First-principles data

1. Ni3Pt2 [P4mm]: r²SCAN largest atomic moment 0.96 μB, magnetisation 0.59 T, size of the spin polarisation at Fermi level 71 %, lead of parallel spins over the best other order 4 meV per magnetic atom
2. CsNb5W4Si18N36 [P-6]: r²SCAN largest atomic moment 0.13 μB, magnetisation 0.01 T, size of the spin polarisation at Fermi level 5 %
3. EuAg3MgIr3(SO4)8 [C2/m]: HSEsol (remark: the magnetic order is undecided) largest atomic moment 6.81 μB, magnetisation 0.14 T
4. MnSc5Nb6O24 [P-1]: r²SCAN largest atomic moment 3.27 μB, magnetisation 0.00 T, lead of parallel spins over the best other order -1 meV per magnetic atom
5. Lu2Co3CuB4 [P-4m2]: r²SCAN largest atomic moment 1.03 μB, magnetisation 0.00 T, size of the spin polarisation at Fermi level 0.00 %, lead of parallel spins over the best other order -36.4 meV per magnetic atom
6. molybdenum trifluoride [Pm-3m]: r2SCAN+U+rVV10 largest atomic moment 1.73 μB, magnetisation 0.00 T, lead of parallel spins over the best other order -94 meV per magnetic atom; vs experiment: MoF3 (rhombohedral VF3 type, R-3c): ordered moment 3 μB (for Mo, approximate, neutron diffraction)
7. CsTi3GaBi4 [P6/mmm]: r2SCAN+rVV10 (remark: the magnetic order is undecided) largest atomic moment 0.53 μB, magnetisation 0.08 T, size of the spin polarisation at Fermi level 27 %, lead of parallel spins over the best other order 0.0 meV per magnetic atom
8. TiCoSb [Pnma]: r²SCAN largest atomic moment 0.97 μB, magnetisation 0.00 T, size of the spin polarisation at Fermi level 0.00 %, lead of parallel spins over the best other order -7 meV per magnetic atom